Hg2V2O7 in No. 62; DFT-r2SCAN; gap slope with pressure 6.9 meV/GPa; calculated gap slope with log volume -0.71 eV; calculated least direct gap slope with log volume -1.47 eV; hydrostatic bulk modulus 103 GPa
MgGeWO6 in No. 163; DFT-r2SCAN; gap slope with pressure -1.3 meV/GPa; calculated gap slope with log volume 0.17 eV; calculated least direct gap slope with log volume 1.05 eV; hydrostatic bulk modulus 130 GPa
SrReH9 in P63/mmc; DFT-r2SCAN; gap slope with pressure -59.4 meV/GPa; calculated gap slope with log volume 2.30 eV; calculated least direct gap slope with log volume 2.30 eV; hydrostatic bulk modulus 38.7 GPa
C18H30O24Zn3 in C2; r²SCAN+rVV10; gap slope with pressure -87.8 meV/GPa; calculated gap slope with log volume 2.92 eV; calculated least direct gap slope with log volume 2.60 eV; hydrostatic bulk modulus 33.3 GPa